According to PBE+D3(BJ), the (11-20) surface of GaInN2 (space group R-3m) (9.5 Å film) has a work function Φ of 4.6 eV.